| compound | space group | theory | average volume per atom [Å³/atom] |
|---|---|---|---|
| ordered In$_{0.75}$Al$_{0.25}$Sb | Cm | SevenNet-l3i5+D3(BJ) (machine-learned potential) | 33.5 |
| TiRuNb$_2$O$_8$ | C222 | MACE-MPA-0 (machine-learned potential) | 12.6 |